According to HSE, a regular Si-Si bond with added H and Cl near the interface of SiO2 on Si(001) (model 2) (in the silicon, 1.9 Å away from interface 1) (remark: one site in one model; this method missed its lab check) has an isotropic Si-29 hyperfine coupling of the atom with the most spin (charge state +1) of -151.9 MHz.

At the r2SCAN+rVV10 level, C₂H₄ adsorbed on freestanding graphene (molecularly adsorbed at 0.77 per nm²) shows a shortest nonbonded distance from adsorbate C to surface C of 3.36 Å, a largest change in C-H bond length on adsorption of 0.001 Å and a largest change in C-C bond length on adsorption of 0.000 Å.

At the HSE06 on r2SCAN geometries level, an O atom (bonded to 1 In and 2 Ga; 3.57 Å from the defect) at an O vacancy holding one H (charge -1; as H on metal; the missing O was bonded to 3 In and 1 Ga; nearest metals In at 2.2 Å, In at 2.2 Å, Ga at 2.6 Å, In at 2.9 Å and In at 3.0 Å) in amorphous oxide with a metal composition of In:Ga:Zn = 4:1:1 (remark: such values missed their lab check; a learned potential made the glass; metals trap two of the electrons, and in HSE06 such forms are almost never as stable as charge +1; includes a lasting rearrangement of the glass) shows a quadrupole coupling C_Q of ¹⁷O of 5.64 MHz.

According to transition-state theory on optB88-vdW//r2SCAN+rVV10, the reaction OH* + ethanedithiol → C2H5S2* + H2O (ethanedithiol = 1,2-ethanedithiol) on a-HfO₂ (6.7 OH/nm²) (1.19 nm² slab cell, gas phase at 10 Pa) (remark: r2SCAN+rVV10 missed its lab check on sticking probabilities; a lower path may exist; one patch of a glass that a learned potential made; the product isn't quite the equation's) has a log10 of the net rate per site in s⁻¹, ignoring competing reactions (150 °C) of 3.5, a log10 of the net rate per site in s⁻¹, ignoring competing reactions (250 °C) of 3.9, a log10 of the net rate per site in s⁻¹, ignoring competing reactions (350 °C) of 3.4 and a log10 of the net rate per site in s⁻¹, ignoring competing reactions (450 °C) of 3.0.